Compound & System & Theory & Remark & Result \\
\hline
low-density a-InGaZnO$_4$ (ρ = 5.53 g/cm³) & O atom (bonded to 2 In and 2 Zn; 3.02 Å from the defect) at an O vacancy holding one H (charge +1; as H on metal; the missing O was bonded to 1 In and 2 Ga; nearest metals Ga at 1.7 Å, In at 2.2 Å, Ga at 2.5 Å, Zn at 3.0 Å and Ga at 3.5 Å) & HSE06 on r2SCAN geometries & such values missed their lab check; a learned potential made the glass & quadrupole coupling C_Q of ¹⁷O -4.65 MHz \\
amorphous In-Zn oxide (In:Zn = 1:5) & O atom (bonded to 4 Zn; 2.98 Å from the defect) at an O vacancy (charge 0; the missing O was bonded to 4 Zn; nearest metals Zn at 1.4 Å, Zn at 1.7 Å, Zn at 2.1 Å, Zn at 2.5 Å and Zn at 3.6 Å) & LAK on r2SCAN geometries & such values missed their lab check; a learned potential made the glass & quadrupole coupling C_Q of ¹⁷O 1.73 MHz \\
amorphous In-Ga-Zn oxide (In:Ga:Zn = 2:1:2) & O atom (bonded to 1 In, 1 Ga and 2 Zn; 3.85 Å from the defect) at interstitial H (charge -1; as a hydroxyl; nearest metals Zn at 2.6 Å, In at 2.7 Å, In at 2.7 Å, In at 2.8 Å and Zn at 3.0 Å) & HSE06 on r2SCAN geometries & such values missed their lab check; a learned potential made the glass; metals trap two of the electrons, and in HSE06 such forms are almost never as stable as charge +1; includes a lasting rearrangement of the glass & quadrupole coupling C_Q of ¹⁷O -2.51 MHz \\
amorphous In-Ga oxide (In:Ga = 1:1) & O atom (bonded to 2 In and 2 Ga at 1.83 to 2.47 Å), defect-free, quenched sample 1 & r2SCAN with semicore states & such values missed their lab check; a learned potential made the glass & quadrupole coupling C_Q of ¹⁷O 4.02 MHz \\
a-GaZnO (Ga:Zn = 1:1) & O atom (bonded to 1 Ga and 2 Zn; 2.97 Å from the defect) at interstitial H (charge -1; as a hydroxyl; nearest metals Zn at 2.3 Å, Ga at 2.3 Å, Ga at 2.5 Å, Ga at 3.2 Å and Zn at 3.3 Å) & HSE06 on r2SCAN geometries & such values missed their lab check; a learned potential made the glass; it may ionize in a larger cell; metals trap two of the electrons, and in HSE06 such forms are almost never as stable as charge +1; includes a lasting rearrangement of the glass; the sign means little, as η is near 1 & quadrupole coupling C_Q of ¹⁷O -4.08 MHz \\
amorphous mixed oxide of indium, gallium and zinc in the atomic proportions 4:2:3 & O atom (bonded to 1 In, 1 Ga and 1 Zn; 3.17 Å from the defect) at an O vacancy holding two H (charge +2; as one H on metal and a hydroxyl; the missing O was bonded to 3 In and 1 Zn; nearest metals In at 2.0 Å, Zn at 2.1 Å, In at 2.3 Å, In at 2.7 Å and Ga at 3.1 Å) & LAK on r2SCAN geometries & such values missed their lab check; a learned potential made the glass & quadrupole coupling C_Q of ¹⁷O 4.63 MHz \\
amorphous mixed oxide of indium, gallium and zinc in the atomic proportions 3:1:2 & O atom (bonded to 2 In and 1 Ga; to 1 In, 1 Ga and 2 Zn without the defect; 2.12 Å from the defect) at an O vacancy holding two H (charge +2; as one H on metal and a hydroxyl; the missing O was bonded to 1 In, 1 Ga and 2 Zn; nearest metals Zn at 1.7 Å, Ga at 2.0 Å, Zn at 2.1 Å, In at 3.0 Å and Ga at 3.4 Å) & DFT-r2SCAN & such values missed their lab check; a learned potential made the glass; includes a lasting rearrangement of the glass & quadrupole coupling C_Q of ¹⁷O 5.13 MHz; field-gradient asymmetry η 0.53 \\
amorphous mixed oxide of indium, gallium and zinc in the atomic proportions 2:2:1 & O atom (bonded to 1 In and 2 Ga; 2.88 Å from the defect) at interstitial H (charge +1; as a hydroxyl; nearest metals Ga at 2.4 Å, Ga at 2.4 Å, In at 2.9 Å, In at 3.1 Å and Ga at 3.1 Å) & LAK on r2SCAN geometries & such values missed their lab check; a learned potential made the glass & quadrupole coupling C_Q of ¹⁷O 5.87 MHz \\
amorphous mixed oxide of indium, gallium and zinc in the atomic proportions 5:1:3 & O atom (bonded to 2 In and 2 Zn; 2.58 Å from the defect) at interstitial H (charge -1; as H on metal; nearest metals Zn at 1.6 Å, Zn at 1.7 Å, Zn at 2.9 Å, In at 2.9 Å and Ga at 3.0 Å) & LAK on r2SCAN geometries & such values missed their lab check; a learned potential made the glass; usually not the lowest form at this charge & quadrupole coupling C_Q of ¹⁷O -1.69 MHz \\
a-InZnO (In:Zn = 1:1) & O atom (bonded to 3 In and 1 Zn; 3.40 Å from the defect) at an O vacancy holding two H (charge +2; as one H on metal and a hydroxyl; the missing O was bonded to 4 In; nearest metals In at 1.9 Å, In at 2.2 Å, In at 2.3 Å, In at 2.3 Å and Zn at 3.5 Å) & LAK on r2SCAN geometries & such values missed their lab check; a learned potential made the glass & quadrupole coupling C_Q of ¹⁷O -3.26 MHz \\
amorphous mixed oxide of indium, gallium and zinc in the atomic proportions 4:1:1 & O atom (bonded to 3 In; 2.46 Å from the defect) at an O vacancy holding two H (charge +2; as one H on metal and a hydroxyl; the missing O was bonded to 4 In; nearest metals In at 2.1 Å, In at 2.2 Å, In at 2.3 Å, In at 2.7 Å and In at 3.6 Å) & DFT-r2SCAN & such values missed their lab check; a learned potential made the glass; includes a lasting rearrangement of the glass & quadrupole coupling C_Q of ¹⁷O 5.45 MHz; field-gradient asymmetry η 0.52 \\
amorphous mixed oxide of indium, gallium and zinc in the atomic proportions 1:2:1 & O atom (neighbours Zn at 1.98 Å (which has 4 O), Zn at 2.00 Å (4 O), In at 2.17 Å (6 O), In at 2.22 Å (5 O); 2.65 Å from the defect) at interstitial H (charge -1; as H on metal; nearest metals In at 1.8 Å, Ga at 2.2 Å, Ga at 2.7 Å, Zn at 3.1 Å and In at 3.1 Å) & LAK on r2SCAN geometries & such values missed their lab check; a learned potential made the glass; usually not the lowest form at this charge & quadrupole coupling C_Q of ¹⁷O 2.58 MHz; field-gradient asymmetry η 0.36 \\